When a Ga atom (bonded to 4 O at 1.81 to 1.91 Å) in amorphous indium gallium zinc oxide with an atomic ratio of In:Ga:Zn = 1:2:1 (defect-free quenched configuration #1) is calculated with HSE06 on r2SCAN geometries (remark: such values missed their lab check; a learned potential made the glass), the quadrupole coupling C_Q of ⁷¹Ga is 30.3 MHz.
We ran DFT-r2SCAN on a Ga atom (bonded to 4 O; 3.19 Å from the defect) at an O vacancy (charge +2; the missing O was bonded to 1 In and 2 Ga; nearest metals Ga at 2.3 Å, In at 2.3 Å, Ga at 2.8 Å, Ga at 3.2 Å and Ga at 3.2 Å) in amorphous In-Ga-Zn oxide (In:Ga:Zn = 1:3:2) (remark: such values missed their lab check; a learned potential made the glass) and found that its quadrupole coupling C_Q of ⁷¹Ga is 17.3 MHz and its field-gradient asymmetry η is 0.18.
When a Ga atom (bonded to 5 O; 3.72 Å from the defect) at interstitial H (charge -1; as H on metal; nearest metals Ga at 1.5 Å, Ga at 2.2 Å, Ga at 2.8 Å, Ga at 3.1 Å and Ga at 3.7 Å) in amorphous oxide of In and Ga in the atomic ratio 1:2 is calculated with LAK on r2SCAN geometries (remark: such values missed their lab check; a learned potential made the glass; usually not the lowest form at this charge; includes a lasting rearrangement of the glass), the quadrupole coupling C_Q of ⁷¹Ga is -29.5 MHz.
When a Ga atom (bonded to 4 O; 3.52 Å from the defect) at interstitial H (charge +1; as a hydroxyl; nearest metals Zn at 2.3 Å, In at 2.6 Å, In at 2.8 Å, Ga at 2.8 Å and Zn at 3.3 Å) in amorphous indium gallium zinc oxide with an atomic ratio of In:Ga:Zn = 1:1:2 is calculated with LAK on r2SCAN geometries (remark: such values missed their lab check; a learned potential made the glass), the quadrupole coupling C_Q of ⁷¹Ga is 16.6 MHz.
When a Ga atom (bonded to 4 O; 2.47 Å from the defect) at an O vacancy holding two H (charge +2; as one H on metal and a hydroxyl; the missing O was bonded to 2 In, 1 Ga and 1 Zn; nearest metals Ga at 1.7 Å, Zn at 2.0 Å, In at 2.6 Å, In at 2.9 Å and Ga at 3.1 Å) in InGaZnO4 in a low-density amorphous state at 5.53 g/cm³ is calculated with HSE06 on r2SCAN geometries (remark: such values missed their lab check; a learned potential made the glass), the quadrupole coupling C_Q of ⁷¹Ga is 39.3 MHz.
We ran HSE06 on r2SCAN geometries on a Ga atom (bonded to 4 O; 2.38 Å from the defect) at an O vacancy (charge +2; the missing O was bonded to 2 In, 1 Ga and 1 Zn; nearest metals In at 1.9 Å, Zn at 2.0 Å, Ga at 2.4 Å, In at 2.6 Å and Zn at 3.2 Å) in amorphous indium gallium zinc oxide with an atomic ratio of In:Ga:Zn = 1:1:4 (remark: such values missed their lab check; a learned potential made the glass) and found that its quadrupole coupling C_Q of ⁷¹Ga is 32.9 MHz.
When a Ga atom (bonded to 4 O; 3.90 Å from the defect) at interstitial H (charge -1; as a hydroxyl; nearest metals Ga at 2.5 Å, Ga at 2.5 Å, Zn at 2.9 Å, Ga at 3.0 Å and Ga at 3.2 Å) in amorphous oxide of Ga and Zn in the atomic ratio 2:1 is calculated with LAK on r2SCAN geometries (remark: such values missed their lab check; a learned potential made the glass; metals trap two of the electrons, and in HSE06 such forms are almost never as stable as charge +1; includes a lasting rearrangement of the glass), the quadrupole coupling C_Q of ⁷¹Ga is 24.3 MHz.
When a Ga atom (bonded to 4 O at 1.80 to 1.94 Å) in amorphous In-Ga-Zn oxide (In:Ga:Zn = 4:2:3) (defect-free, quenched sample 3) is calculated with DFT-r2SCAN (remark: such values missed their lab check; a learned potential made the glass), the quadrupole coupling C_Q of ⁷¹Ga is -22.9 MHz and the field-gradient asymmetry η is 0.86.
When a Ga atom (bonded to 4 O; 2.42 Å from the defect) at interstitial H (charge -1; as a hydroxyl; nearest metals Ga at 2.2 Å, Ga at 2.4 Å, Zn at 2.4 Å, Zn at 2.6 Å and Zn at 2.7 Å) in amorphous Ga-Zn oxide (Ga:Zn = 1:1) is calculated with DFT-r2SCAN (remark: such values missed their lab check; a learned potential made the glass; metals trap two of the electrons, and in HSE06 such forms are almost never as stable as charge +1; includes a lasting rearrangement of the glass), the quadrupole coupling C_Q of ⁷¹Ga is 18.3 MHz and the field-gradient asymmetry η is 0.49.
We ran r2SCAN with semicore states on a Ga atom (bonded to 5 O at 1.80 to 1.99 Å) in amorphous indium gallium zinc oxide with an atomic ratio of In:Ga:Zn = 3:1:2 (defect-free quenched configuration #6) (remark: such values missed their lab check; a learned potential made the glass) and found that its quadrupole coupling C_Q of ⁷¹Ga is -6.3 MHz.
We ran LAK on r2SCAN geometries on a Ga atom (bonded to 5 O; 2.85 Å from the defect) at an O vacancy holding two H (charge 0; as two H on metals; the missing O was bonded to 3 Ga; nearest metals Ga at 2.0 Å, Ga at 2.0 Å, Ga at 2.5 Å, Ga at 3.2 Å and Ga at 3.6 Å) in amorphous In-Ga oxide (In:Ga = 1:5) (remark: such values missed their lab check; a learned potential made the glass; the sign means little, as η is near 1) and found that its quadrupole coupling C_Q of ⁷¹Ga is 17.7 MHz.
We ran LAK on r2SCAN geometries on a Ga atom (bonded to 4 O; 3.82 Å from the defect) at an O vacancy holding two H (charge 0; as two H on metals; the missing O was bonded to 3 Ga; nearest metals Ga at 1.8 Å, Ga at 1.8 Å, Ga at 2.5 Å, Ga at 3.1 Å and Ga at 3.5 Å) in a-Ga2O3 (remark: such values missed their lab check; a learned potential made the glass) and found that its quadrupole coupling C_Q of ⁷¹Ga is -17.1 MHz.
When a Ga atom (with a share of the trapped electrons; neighbours O at 1.87, 1.90 and 1.92 Å; nearest metal Ga at 2.47 Å; 3.35 Å from the defect) at interstitial H (charge -1; as a hydroxyl; nearest metals Ga at 2.4 Å, Ga at 2.4 Å, Zn at 2.9 Å, Ga at 2.9 Å and Ga at 3.3 Å) in amorphous oxide of Ga and Zn in the atomic ratio 5:1 is calculated with HSE06 on r2SCAN geometries (remark: such values missed their lab check; a learned potential made the glass; metals trap two of the electrons, and in HSE06 such forms are almost never as stable as charge +1), the quadrupole coupling C_Q of ⁷¹Ga is 28.4 MHz and the field-gradient asymmetry η is 0.38.
When a Ga atom (neighbours O at 1.83, 1.93, 2.03 and 2.11 Å; H at 1.62 Å; nearest metal In at 3.10 Å; 1.62 Å from the defect) at an O vacancy holding two H (charge 0; as two H on metals; the missing O was bonded to 3 In and 1 Ga; nearest metals Ga at 1.9 Å, In at 2.2 Å, In at 2.3 Å, In at 2.5 Å and In at 3.4 Å) in amorphous oxide of In and Ga in the atomic ratio 2:1 is calculated with DFT-r2SCAN (remark: such values missed their lab check; a learned potential made the glass), the quadrupole coupling C_Q of ⁷¹Ga is -19.6 MHz and the field-gradient asymmetry η is 0.77.
When a Ga atom (bonded to 4 O at 1.80 to 1.87 Å) (the highest in coupling of 4 such) in amorphous indium gallium zinc oxide with an atomic ratio of In:Ga:Zn = 1:3:6 (defect-free quenched configuration #3) is calculated with r2SCAN with semicore states (remark: such values missed their lab check; a learned potential made the glass), the quadrupole coupling C_Q of ⁷¹Ga is 21.3 MHz.
When a Ga atom (bonded to 4 O; 3.46 Å from the defect) at an O vacancy holding one H (charge +1; as H on metal; the missing O was bonded to 2 In and 2 Zn; nearest metals Zn at 1.8 Å, Zn at 2.0 Å, In at 2.3 Å, In at 2.6 Å and Ga at 3.4 Å) in amorphous indium gallium zinc oxide with an atomic ratio of In:Ga:Zn = 2:1:1 is calculated with DFT-r2SCAN (remark: such values missed their lab check; a learned potential made the glass), the quadrupole coupling C_Q of ⁷¹Ga is 18.3 MHz and the field-gradient asymmetry η is 0.23.